First-principles data

DFT (r2SCAN) predicts that GaLaMg$_2$Pt [I4mm] has a calculated band gap with spin-orbit coupling of 0.00 eV. DFT (r2SCAN) gives BaO$_{13}$Si$_3$Y$_4$ [P6$_3$] a nearest neighbours (Si–O) of 1.62 Å, a nearest neighbours (Y–O) of 2.19 Å and a nearest neighbours (Ba–O) of 2.62 Å. DFT (r2SCAN) predicts that NbPd9Sb2 [P4/mmm] has a states at Fermi level with spin-orbit coupling of 0.64 per eV per atom. r2SCAN+rVV10 predicts that C$_8$H$_{10}$ClNO$_3$ [P$\bar{1}$] has a shear modulus of 8.0 GPa, a Young's modulus of 21.3 GPa, a Poisson ratio of 0.32, a density of 1.56 g/cm³, a hydrostatic bulk modulus of 15.0 GPa and a universal anisotropy index of 13. r2SCAN+rVV10 gives Bi$_2$Ca$_2$SSc$_2$ [I4/mmm] a unscreened plasma energy of free electrons of 2.45 eV, a least unscreened plasma energy over polarisations of 1.24 eV, a lowest plasmon of 13.67 eV, a sunlight absorbed by an opaque piece of 62 %, a daylight through a 10 nm film of 40 % and a width of hyperbolic range of 0.00 eV. DFT (r2SCAN) gives FeVZr [Amm2] a nearest neighbours (Fe–Fe) of 2.49 Å, a nearest neighbours (V–Fe) of 2.50 Å and a nearest neighbours (Zr–Fe) of 2.96 Å. r2SCAN+rVV10 predicts that Br$_6$KLiNb [C2/c] has a site moments (Nb) of 0.70 μB. DFT (r2SCAN) predicts that BCu₂H₂LiO₁₀P₂ [P2₁2₁2₁, no. 19] has a net magnetic moment of 0.00 μB per atom.